First-principles data

| compound | space group | case | functional | remark | substitutional energy [eV] |
|---|---|---|---|---|---|
| Ti3C2Si | #194 | Na substituting for Si, 1 of 8 replaced | r²SCAN | - | 2.8 |
| epsilon-Fe2N-type tungsten semicarbide | - | Au substituting for W, 1 of 18 replaced | LDA | doubtful: it includes the strain energy of another functional's geometry | 2.7 |
| La2BiO2 | I4/mmm | Ta substituting for Bi, 1 in 5 | r²SCAN | - | 5.4 |
| ScSb3S6 | #11 | Cl substituting for S (site 4 of 6), 1 of 24 replaced | rVV10 | - | -0.1 |
| TaPdCu4 | #216 | Ag substituting for Pd, 1 of 4 replaced | PET-OMAD-S (machine-learned potential) | - | 1.1 |
| W3MoS7Se | #6 | Cl substituting for S (site 6 of 7), 1 of 28 replaced | PET-OMat-S (machine-learned potential) | doubtful: it includes the strain energy of another functional's geometry | 0.8 |
| LaYAgCu | #99 | Cd substituting for Cu, 1 of 8 replaced | PET-OMat-S (machine-learned potential) | - | -0.2 |
| Nb3B4 | #12 | Cl substituting for B (9-fold site), 1 of 20 replaced | HSE | - | 5.8 |
| ordered Sn0.25Ge0.75Te | #160 | Al substituting for Ge, 1 of 12 replaced | LDA | doubtful: it includes the strain energy of another functional's geometry | -0.1 |
| MgScAg2F7 | #44 | Br substituting for F (site 1 of 6), 1 of 28 replaced | LDA | doubtful: it includes the strain energy of another functional's geometry | 2.4 |
| PbHfO3 (lead hafnate) | #2 | N substituting for O (next to 3 Hf), 1 of 18 replaced | r²SCAN | - | 5.1 |
| InAl4P3Sb2 | #8 | As substituting for P (site 3 of 3), 1 of 9 replaced | LDA | doubtful: it includes the strain energy of another functional's geometry | 0.2 |
| CuHf2Bi3 | #115 | Ge substituting for Bi (8-fold site), 1 of 12 replaced | GGA-PBEsol | - | -0.1 |
| rock-salt TiN | Fm-3m | Pd substituting for Ti, 1 in 27 | HSE | - | 5.8 |
| Rb4CdP2 | #166 | Si substituting for P, 1 of 8 replaced | MACE-MPA-0 (machine-learned potential) | - | 1.7 |
| 1T-titanium(IV) sulfide | #164 | Hf substituting for Ti, 1 of 9 replaced | rVV10 | - | -0.6 |
| Ru2Al3 | #139 | Ni substituting for Al (next to 9 Al and 5 Ru), 1 of 27 replaced | HSE | - | 2.1 |
| SrAcFeO4 | #107 | Zn substituting for Fe, 1 of 5 replaced | GGA-PBEsol | - | -0.2 |
| BaTiO3 (BTO) | #20 | Ca substituting for Ba (site 1 of 2), 1 of 6 replaced | r2SCAN+D3(BJ)-ATM | - | 0.7 |
| B2 TiRu | Pm-3m | Rh substituting for Ru, 1 in 16 | SevenNet-0 (machine-learned potential) | - | -0.2 |
| Sr3Al2Si2 | #12 | Cd substituting for Al, 1 of 10 replaced | GGA-PBEsol | - | 0.2 |
| Zr5Ir3 | #193 | Rh substituting for Ir, 1 of 12 replaced | HSE | doubtful: it includes the strain energy of another functional's geometry | 0.3 |
| WMo3Se7Te | P3m1 | Bi substituting for W, 1 in 4 | rVV10 | - | 4.5 |
| La4Ti3O12 | R-3 | Pd substituting for Ti (site 1 of 2), 1 in 6 | r²SCAN | - | 8.9 |
| ScAl2GaO6 | #146 | Zn substituting for Al (site 2 of 2), 1 of 8 replaced | GGA-PBEsol | - | 5.8 |
| A15 niobium-germanium | - | Sb substituting for Nb, 1 of 24 replaced | GGA-PBEsol | - | 0.3 |
| RuSi4P4 | #1 | Sn substituting for P (site 4 of 4), 1 of 24 replaced | HSE | doubtful: it includes the strain energy of another functional's geometry | 3.4 |
| HfNb2Mo | #123 | Pb substituting for Nb, 1 of 16 replaced | HSE | - | 0.5 |
| β-mercuric sulfide | - | Bi substituting for S, 1 of 16 replaced | PET-OMat-S (machine-learned potential) | - | 1.5 |
| A15 V3Au | Pm-3n | Co substituting for Au, 1 in 8 | r²SCAN | - | -0.2 |
| rhombohedral double perovskite Ba2BiTaO6 | - | Te substituting for Bi, 1 of 4 replaced | SCAN+rVV10 | doubtful: it includes the strain energy of another functional's geometry | 1.7 |
| BeGePAs | #9 | Si substituting for P, 1 of 8 replaced | MS0 | doubtful: it includes the strain energy of another functional's geometry | 1.9 |